Calculated properties

Formula & Space group & System & Method & Remark & Result \\
\hline
NaAlGa & P4/nmm & on the lattice of NaAlSi & PBEsol & - & ρ0λ along c 20.72 10⁻¹⁶ Ω m² \\
tantalum monophosphide & P6_3/mmc & on the lattice of VP & PBEsol & - & ρ0λ along c 16.46 10⁻¹⁶ Ω m² \\
LiAg & P4/mmm & 1 + 1 superlattice & PBEsol & - & ρ0λ along c 9.995 10⁻¹⁶ Ω m² \\
hcp rhenium & - & - & r²SCAN & - & ρ0λ along c 4.574 10⁻¹⁶ Ω m² \\
NbZrN2 & P-6m2 & - & PBEsol & - & ρ0λ along c 8.097 10⁻¹⁶ Ω m² \\
Al3N2As & P3m1 & on the lattice of Al3N2P & PBEsol & - & ρ0λ along c 29.96 10⁻¹⁶ Ω m² \\
TiTaRhAl & P4mm & - & PBEsol & doubtful & ρ0λ along c 23.86 10⁻¹⁶ Ω m² \\
LiPt & P-6m2 & - & PW91 & - & ρ0λ along c 29.99 10⁻¹⁶ Ω m² \\
Pt2Ga3 & P-3m1 & +1.5% biaxial strain in the (0001) plane & PBEsol & - & ρ0λ along c 20.58 10⁻¹⁶ Ω m²; energy difference ΔE with respect to the unstrained lattice 3.670 meV/atom; average of the two in-plane principal stresses (tension taken as positive) 2.631 GPa \\
WMoGe4 & P4/mmm & - & PBEsol & - & ρ0λ along c 21.18 10⁻¹⁶ Ω m² \\
NbWSi4 & P4/mmm & - & r²SCAN & - & ρ0λ along c 57.26 10⁻¹⁶ Ω m²; ν_VRH 0.168; longitudinal wave velocity of the polycrystalline aggregate 7.554 km s⁻¹; polycrystalline transverse sound velocity 4.772 km s⁻¹; Debye temperature from elastic constants 648.9 K \\
Ti2Ga & P6_3/mmc & -3% biaxial strain in the (0001) plane & PBEsol & - & ρ0λ along c 7.927 10⁻¹⁶ Ω m²; energy difference ΔE with respect to the unstrained lattice 28.52 meV/atom; average of the two in-plane principal stresses (tension taken as positive) -10.64 GPa \\
Hf2WCN2 & P3m1 & on the lattice of Nb2WCN2 & r²SCAN & - & ρ0λ along c 46.06 10⁻¹⁶ Ω m² \\
Ni3CuIn2 & P-6m2 & - & r²SCAN & - & ρ0λ along c 10.61 10⁻¹⁶ Ω m² \\
hexagonal hafnium diboride & - & -1.6% uniaxial strain along [0001] & PBEsol & - & ρ0λ along c 25.21 10⁻¹⁶ Ω m²; energy difference ΔE with respect to the unstrained lattice 3.306 meV/atom; axial stress under uniaxial loading (tensile positive) -6.781 GPa \\
β-MoB2 & R-3m & +1% biaxial strain in the (0001) plane & PBEsol & - & ρ0λ along c 6.933 10⁻¹⁶ Ω m²; energy difference ΔE with respect to the unstrained lattice 3.576 meV/atom; average of the two in-plane principal stresses (tension taken as positive) 6.152 GPa \\
CuPt & P-6m2 & - & PW91 & - & ρ0λ along c 12.87 10⁻¹⁶ Ω m² \\
LiGa & Fd-3m & -2% biaxial strain in the (001) plane & PBEsol & doubtful & ρ0λ along c 30.80 10⁻¹⁶ Ω m² \\
HfVNbN3 & I4mm & on the lattice of HfTiNbN3 & r²SCAN & - & ρ0λ along c 372.4 10⁻¹⁶ Ω m² \\
γ-molybdenum monocarbide & - & - & PBEsol & - & ρ0λ along c 18.35 10⁻¹⁶ Ω m² \\
Ag2CuIn & I-4m2 & on the lattice of Ag2CuAl & PBEsol & - & ρ0λ along c 9.559 10⁻¹⁶ Ω m² \\
AlB2 & P6/mmm & - & AM05 & - & ρ0λ along c 6.773 10⁻¹⁶ Ω m² \\
LaRuGa & P4/nmm & on the lattice of LaRuSi & PBEsol & - & ρ0λ along c 16.30 10⁻¹⁶ Ω m² \\
Mo2TaC2N & P-3m1 & on the lattice of Hf2TaC2N & PBEsol & - & ρ0λ along c 14.20 10⁻¹⁶ Ω m² \\
LaAl2Sb2 & P-3m1 & on the lattice of LaAl2Ge2 & r²SCAN & - & ρ0λ along c 16.33 10⁻¹⁶ Ω m² \\
hcp elemental magnesium & - & - & r²SCAN & - & ρ0λ along c 9.672 10⁻¹⁶ Ω m² \\
alpha-ThSi2-type lanthanum disilicide & - & - & r²SCAN & - & ρ0λ along c 14.67 10⁻¹⁶ Ω m² \\
D022 NbGa3 & - & - & PBEsol & doubtful & ρ0λ along c 35.56 10⁻¹⁶ Ω m² \\
AlB2-type titanium diboride & - & at 4.5 GPa & PBE & - & ρ0λ along c 28.49 10⁻¹⁶ Ω m² \\
cubic Laves phase ZrZn2 & - & -2% uniaxial strain along [001] & PBEsol & - & ρ0λ along c 10.08 10⁻¹⁶ Ω m²; energy difference ΔE with respect to the unstrained lattice 3.079 meV/atom; axial stress under uniaxial loading (tensile positive) -3.168 GPa \\
LaCu2Si2 & I4/mmm & - & r²SCAN & - & ρ0λ along c 14.00 10⁻¹⁶ Ω m² \\
φ-AgIn2 & I4/mcm & +1% biaxial strain in the (001) plane & PBEsol & - & ρ0λ along c 9.465 10⁻¹⁶ Ω m²; average of the two in-plane principal stresses (tension taken as positive) 1.152 GPa \\